First-principles data

CoAuCu2Sn4 (P3m1, #156) (external pressure of 3 GPa) was studied in PBE, where its a-axis length equals 4.086 angstrom, its c-axis length equals 10.53 angstrom, its crystal density equals 9.356 g/cc, its mean nearest-neighbour distance equals 2.604 angstrom, its min. Co–1NN distance equals 2.505 angstrom and its longest Co bond length in the first coordination shell equals 2.684 angstrom.